Computed values

PBEsol predicts that Hf2OsAl3 (P63/mmc) has a DOS within ~0.4 eV of E_F of 0.640 states/eV per atom, an arithmetic mean of the Voigt and Reuss shear moduli of 100.9 GPa, a modulus of elasticity (Hill average) of 251.1 GPa, a stiffness matrix element C11 of 276.6 GPa, a stiffness matrix element C12 of 104.0 GPa and a stiffness matrix element C13 of 99.75 GPa.
rVV10 gives C₄H₅N₃O₂ (P1, #1) (external pressure of 8 GPa) an electron band mass of 1.95 m0.